At the r²SCAN+rVV10 level, the band of the O-H stretch of hydrogen-bonded OH bonded to two Ga (the highest in wavenumber of 4 such; 2 modes per cell) on hydroxylated β-Ga2O3(010), with 5.8 terminal OH and 5.8 bridging OH per nm² (1.4 nm² cell) (remark: noisy force constants) shows a longitudinal Cartesian force constant between the bonded atoms of 42.6 eV/Å².
At the HSE06 ΔSCF on r²SCAN+rVV10 geometries level, a C atom (in C3H9Si; bonded to 3 H and Si, and to La of the surface) of the adsorbed product of the step SiMe3(NMe2) → SiMe3* + NMe2* on adsorbate-free hexagonal La2O3(0001) (coverage 0.83 per nm²) (remark: not checked against measurements; the product may have lower forms; a little less sure, as it converged slowly) shows a ΔBE(C 1s) vs. C bonded to 3 H and 1 Si in Me3SiNMe2(g) of -0.79 eV.
According to r²SCAN+rVV10, a single Mo adatom on bare CoSi2(111), ending in a Si-Co-Si trilayer has a distance to the closest Si atom at the energetically most favorable site of 2.39 Å, an adsorption height at the most stable site, measured from the clean surface's topmost atom of 0.79 Å, a QTAIM (Bader) charge at the minimum-energy site of 0.37 e and an absolute Hirshfeld spin moment of the adatom at its most stable site of 0.00 Bohr magnetons.
At the HSE06 on r²SCAN geometries level, a Zn atom (bonded to 5 O; to 4 O without the defect; 2.72 Å from the defect) at an O vacancy holding two H (charge +2; as one H on metal and a hydroxyl; the missing O was bonded to 2 In, 1 Ga and 1 Zn; nearest metals Ga at 1.7 Å, Zn at 2.2 Å, In at 2.3 Å, In at 2.3 Å and In at 3.7 Å) in amorphous InGaZnO4 generated with a cooling rate of 270 K/ps (remark: such values missed their lab check; a learned potential made the glass) shows a ⁶⁷Zn C_Q of 24.1 MHz.
At the PBEsol level, the band of the Si-O stretch of OH bonded to Si (mixed with the motion of the slab's own bonds; bend of OH bonded to Si; the highest in wavenumber of 3 such; one mode per cell) at the reacting site after the step O-H* + Si(nPr)(OMe)3 → O-Si(nPr)(OMe)2* + MeOH on α-cristobalite SiO2(101) with 4.9 single silanols per nm² (1.6 nm² cell) (remark: not checked against measurements; the product may have lower forms; rough, from few k-points) shows an infrared intensity per cell, sum of the two in-plane polarizations of 42 km/mol.
According to rev-vdW-DF2//r²SCAN+rVV10, a neutral Ge atom on Si's site in clean strained Si(001)-(2×1), ε∥ = −3.0% (2.22 nm² cell) (remark: r2SCAN+rVV10 missed its lab check) has an E_seg(9→6), negative = favourable of 0.00 eV.
According to r2SCAN, an O atom (bonded to 2 In and 1 Ga; 3.39 Å from the defect) at interstitial H (charge -1; as H on metal; nearest metals Ga at 1.6 Å, Ga at 2.5 Å, In at 2.7 Å, Ga at 2.9 Å and Ga at 3.4 Å) in amorphous indium gallium zinc oxide with an atomic ratio of In:Ga:Zn = 1:4:1 (remark: such values missed their lab check; a learned potential made the glass; usually not the lowest form at this charge) has a ¹⁷O quadrupole coupling constant (C_Q) of 5.34 MHz and a η (EFG) of 0.43.
According to r2SCAN, a Ga atom (bonded to 5 O; 3.37 Å from the defect) at interstitial H (charge -1; as a hydroxyl; nearest metals Ga at 2.6 Å, Ga at 2.6 Å, In at 2.8 Å, Ga at 3.1 Å and Ga at 3.1 Å) in non-crystalline In-Ga oxide of metal composition In:Ga = 1:5 (remark: such values missed their lab check; a learned potential made the glass; metals trap two of the electrons, and in HSE06 such forms are almost never as stable as charge +1) has a ⁷¹Ga C_Q of 15.9 MHz and a η (EFG) of 0.31.
At the PBE0-D3(BJ) level, the gas-phase reaction GaBr3(NCMe) → GaBr3 + MeCN (NCMe: acetonitrile) shows a Ga-L bond length in the reactant (L = leaving ligand, bound through N) of 2.071 Å, a total bond order to the leaving ligand (Wiberg-Mayer analysis) of 0.42, a k_rel (relaxed force constant) of the bond undergoing dissociation of 86 N/m, a net charge on the dissociating ligand in the undissociated reactant from Bader analysis of 0.10 e and a vertical electronic dissociation energy (unrelaxed fragments) of 105 kJ/mol.
At the r2SCAN level, a substitutional Mn impurity at the Si site in 4H-carborundum (in its lowest form at each charge) (remark: not checked against measurements) shows a (+/0) charge transition level above the VBM of 0.98 eV, a pressure coefficient of ε(+1/0) − EV of 10 meV/GPa and a pressure coefficient of the (+1/0) transition level relative to the conduction band, as depth below the CBM of -8 meV/GPa.
According to HSE06 + Boltzmann transport with a constant mean free path, monoclinic CoGe (C2/m) (r2SCAN structure, axes b < c < a) (remark: not checked against measurements) has an orbital MR (B ⊥ I, Bλ = 100 T nm, three-axis average) of 0.41 %, an orbital MR (B ⊥ I, Bλ = 1000 T nm, three-axis average) of 16 %, a longitudinal orbital MR ratio [ρ(B) − ρ(0)]/ρ(0) at Bℓ = 100 T nm, three-axis mean of 0.25 % and a longitudinal orbital MR ratio [ρ(B) − ρ(0)]/ρ(0) at Bℓ = 1000 T nm, three-axis mean of 11 %.
According to r2SCAN, interstitial I in Rh (Fm-3m) (under 1 bar each of HI and H2, if no compound forms) (remark: not checked against measurements; the small cell strains the interstitial, raising its energy) has a log₁₀ solubility of I (I/host atomic ratio) at 100 °C of -120.0, a log₁₀ solubility of I (I/host atomic ratio) at 400 °C of -68.7 and a log₁₀ solubility of I (I/host atomic ratio) at 800 °C of -44.8.
At the LAK level, substitutional F at the O site in amorphous HfO2 between two W(110) electrodes (2.1 Å from the electrode's outer plane at interface 1, at a site bonded to 1 Hf + 3 W, 8.8×10¹³ per cm²) (remark: one site in one model; the defect moves or rebonds away from this site; only its sign was checked against measurements) shows an electron barrier shift (positive for an increase in effective work function) of 0.13 eV.
According to r²SCAN+rVV10, the 180-degree domain wall lying in (100) in ferroelectric Pca21 HfO2 (with the tetragonal pattern kept and the polar layers in register) (remark: not checked against measurements) has an areal energy density of the domain wall of 275.9 mJ/m², an energy barrier for collective wall migration by one step (O remains in its cation tetrahedron) of 112.8 mJ/m², a field needed for barrier-free propagation of the wall as a whole at T = 0 K (oxygen stays in the same cation tetrahedron) of 14 MV/cm, a difference in polarization between the two sides of the wall, O staying in its cation tetrahedron of 108.0 μC/cm2 and an expansion normal to the domain wall of 2 pm.
At the ωB97M-V//r²SCAN+rVV10 level, the etch reaction AlF3(s) + 3 HCl(g) → AlCl3(g) + 3 HF(g) of bulk solid AlF3 (R-3c) (remark: only r2SCAN+rVV10 has a lab check's verdict) shows an overall energy of reaction per atom etched of 3.91 eV.
At the HISS level, Se on O's site in alpha-Al2O3 (R-3c) (net spin 1 μB at charge +3 and 0 μB at charge +2, in a metastable form at charge +3) (remark: one charge is never the lowest (negative U); such barriers missed their lab check, and real ones can be far lower) shows a classical hole capture barrier at charge +2 from the configuration coordinate diagram of 0.01 eV and a Marcus activation energy for hole capture by the defect in charge state +2 of 0.00 eV.
According to scalar-relativistic r²SCAN, a free pair of neutral titanium and tantalum atoms (lowest electronic state found, relative to the separate atoms) (remark: not checked against measurements; r2SCAN's free Ti atom has a configuration that isn't the lowest in CCSD(T); lacks spin-orbit coupling, which matters here) has an E_int at R = 1 Å of 126.9 eV, an E_int at R = 1.1 Å of 76.88 eV, an E_int at R = 1.2 Å of 45.83 eV, an E_int at R = 1.3 Å of 26.36 eV, an E_int at R = 1.4 Å of 14.26 eV and an E_int at R = 1.5 Å of 6.873 eV.
According to ωB97M-V//r²SCAN+rVV10, Si2H6 adsorbed on hydroxylated wurtzite ZnO(10-10), with 3.0 terminal OH, 3.0 bridging OH and 3.0 H2O per nm² (coverage 0.75 per nm², intact) (remark: not checked against measurements) has an Ead (negative values indicate attraction to the surface) of -0.50 eV.
According to r²SCAN+rVV10, a C atom (in C11H24N3Zr; bonded to 3 H and N; C-N 1.47 Å; one of 4 alike) of reacted ZrCp(NMe2)3 (turned into C11H24N3Zr (with H from the slab, on O)) on Si(100)-(2×1), with one OH and one H on each dimer, and every OH on the same side of the row (coverage 0.85 per nm²) (remark: other products may be lower) has a bonded C–H distance of 1.09 Å and a height h above the top non-H atom of the adsorbate-free slab of 1.5 Å.
According to rev-vdW-DF2, gaseous Al2(C7H8NO)2(Me)4 (C7H8NO has SMILES CC([O-])c1ccccn1) (from the crystal with space group P2/c, 2 formula units per primitive cell, hypothetical packing copied from the Ga analogue) has a net dipole moment of 1.17 D, a mean r(Al–N) of 2.146 Å, a mean r(Al–O) of 1.921 Å and a mean r(Al–C) of 1.994 Å.
At the ωB97M-V//ωB97X-D3(BJ) level, gaseous Ga(NHMe)3 (name: tris(methylamido)gallium) (remark: not checked against measurements) shows an adiabatic IP of 7.89 eV.
According to PBEsol on rescaled r²SCAN geometries, (111) cleavage through a layer of interstitial H in cubic germanium (Ge) (Fd-3m, cubic) (3.58 H per nm² or 1 per 2 primitive cells of the plane, neutral cell, cut between atomic planes 2.46 Å apart) (remark: not checked against measurements; may be of another magnetic state; less certain, as the guest may lift the face's reconstruction) has a relaxed ΔW_sep per H atom (bulk-to-surface E_seg, negative if embrittling) of -1.82 eV, a relative change in relaxed work of separation with respect to the pure crystal of -49.2 % and an ideal work of separation to form two relaxed surfaces of 1.082 J m-2.
According to HSE06+rVV10 on r²SCAN+rVV10 geometries, one Ir atom on a free-standing octahedral (1T) PtS2 monolayer missing one S atom from the upper face and a nearest S atom from the lower face (remark: not checked against measurements; the empty opening is metastable; a trap on the path costs more to leave; leaving the opening costs more) has a permeation barrier across the sheet, referenced to the landing site of 1.72 eV.
According to ωB97M-V/SMD//B3LYP-D4, the aqueous cleavage of the Si-O bond of SiF3-OB(OH)3⁻ (a cluster model of borosilicate glass) by water (helped by H3PO4) (3 further explicit waters, etchant at 1 mol/L, associative path) (remark: this method missed its lab check) has a Gibbs free energy of the third intermediate (adduct) relative to the separated reactants at 25 °C of 0.6 kJ/mol, a ΔG‡ of TS4 measured from the separated reactants (Si–O bond-forming step, 25 °C) of 22.4 kJ/mol, a G_rel of the 4th intermediate (adduct, 25 °C, separated reactants as reference) of -0.8 kJ/mol, a free energy of TS5 (Si-O bond breaking) at 25 °C with respect to the separated reactants of 24.1 kJ/mol and a G_rel of the product complex (25 °C, reference: infinitely separated reactants) of -6.9 kJ/mol.
According to B3LYP-D4/C-PCM, aqueous-phase scission of the silicon–oxygen bond in Si(OH)3-OSi(OH)3 (a molecular model for SiO2) by the F⁻ ion (1 further explicit water, etchant at 1 mol/L, associative path) (remark: this method missed its lab check; with so few waters the separated reactants lie too high, so the etchant seems too reactive) has a ΔG at 25 °C from the lower to the upper of the two points defining the ωB97M-V barrier of 62.5 kJ/mol.
At the HSE06 on r²SCAN geometries level, an O atom (bonded to 1 In, 1 Ga and 2 Zn at 1.88 to 2.32 Å) in amorphous indium gallium zinc oxide with an atomic ratio of In:Ga:Zn = 3:1:2 (defect-free, quenched sample 4) (remark: such values missed their lab check; a learned potential made the glass) shows a ¹⁷O quadrupole coupling constant (C_Q) of -2.52 MHz.
According to optB88-vdW//rev-vdW-DF2, the reaction MoO2(acac)2* + O* → MoO2(CH3C(O)CHC(CH2)O)(acac)* + OH* on Mo(321) (acac: acetylacetonate) (remark: this method puts whole depositions too far uphill) has a reaction energy with each species adsorbed separately of -0.94 eV.
At the HSE06-D3(BJ)//r²SCAN+rVV10 level, the reaction N-H* + Ru(EtCp)(dmpd) → N-Ru(dmpd)* + EtCpH (Ru(EtCp)(dmpd) = (2,4-dimethylpentadienyl)(ethylcyclopentadienyl)ruthenium) at a full inhibitor layer of acetylacetone (enol) (bound by Hacac + NH2* → C5H7O2* + NH3; 3.4 per nm²), less one molecule per cell, on amorphous Si3N4 with 4.3 NH2 and 4.3 NH per nm² (1.16 nm² cell) (remark: not checked against measurements; a spectator ligand has slipped on or left its metal; its edge-sharing tetrahedra may be unusually reactive; one patch of a glass that a learned potential made; the slab has a lower form) shows a transition-state energy referenced to the reactants at infinite separation of 2.88 eV, a ΔE‡ shift of the TS level by the inhibitor (inhibited − uninhibited, best site on each) of 1.69 eV and an E(adsorbed products) − E(separated reactants) of 2.35 eV.
At the HSE06 ΔSCF on r²SCAN geometries level, an O atom (neighbours Zn at 1.86 Å (which has 3 O), Zn at 1.90 Å (4 O), Zn at 1.94 Å (4 O); 3.28 Å from the defect) at an O vacancy (charge 0; the missing O was bonded to 1 In and 3 Zn; nearest metals In at 1.3 Å, Zn at 1.7 Å, Zn at 2.4 Å, Zn at 2.6 Å and Zn at 3.5 Å) in amorphous In-Zn oxide (In:Zn = 1:2) (remark: not checked against measurements; a learned potential made the glass) shows an O 1s binding energy relative to the average for oxygen in the defect-free film of -0.42 eV.
At the PBEsol level, a pair made of a substitutional O impurity at the S site and a S-site vacancy in molybdenite (molybdenum(IV) sulfide) (P6_3/mmc, hexagonal) (2H polytype, at the measured lattice, charge 0, C3v symmetry, local vibrational mode: the 2nd highest of 2, 2-fold degenerate) (remark: may lie within the host's longitudinal optical band) shows a harmonic vibrational frequency of 495 1/cm.
At the transition-state theory on optB88-vdW//r²SCAN+rVV10 level, the reaction O-[C5H13O2Si]* + MoO2Cl2 → O-MoO2Cl* + [C5H13O2Si]Cl at a full inhibitor layer of trimethoxy(propyl)silane (bound by Si(nPr)(OMe)3 + H* → SiC5H13O2* + CH4O; 1.8 per nm²) on H/O/TiN(111) with a full O layer on the next-layer N sites and an H:O ratio of 1:3, H sitting on O (1.62 nm² cell, gas at 10 Pa) (remark: not checked against measurements; a surface atom is drawn up, over an unknown barrier; from a constrained structure, not a true saddle; other bonds change too; the adsorbed precursor is ionized, so this holds only at about one per cell; with estimated vibrations) shows a log10 of the net rate per site in s⁻¹ at 250 °C, ignoring competing reactions of -3.3, a log10 of the net rate per site in s⁻¹ at 400 °C, ignoring competing reactions of -2.3 and a log10 of the net rate per site in s⁻¹ at 550 °C, ignoring competing reactions of -2.0.
According to HSE06 ΔSCF on r²SCAN geometries, a substitutional N impurity at the O site in rutile germanium oxide (P4_2/mnm, tetragonal) (charge -1, atom: Ge with 1 N at 1.82 Å and 5 O at 1.90 to 1.94 Å, 1.8 Å from the defect) (remark: such values missed their lab check) has a Ge 2p core-level shift (CLS) referenced to the ideal bulk crystal of -0.93 eV.